formula; space group; functional; median energy of optical transitions [eV]
HCl3; No. 11; LDA; 8.153
Y2SiO5; No. 62; r²SCAN; 10.51